DFT results

α-cristobalite SiO₂(101) with a single-silanol density of 4.9 nm⁻², band of the Si-O stretch of O bonded to Mo and Si (mixed with the Mo-O stretch of O bonded to Mo and Si; one mode per cell) at the reacting site before the step O-MoCl3(OH)* + H2O → O-MoCl2(OH)2* + HCl (earlier: MoCl5 binds at O-H and loses Cl as HCl, then H2O replaces the grafted group's Cl with OH, releasing HCl), 1.6 nm² supercell; GGA-PBEsol (remark: not checked against measurements); infrared band strength per cell for out-of-plane polarisation 380 km/mol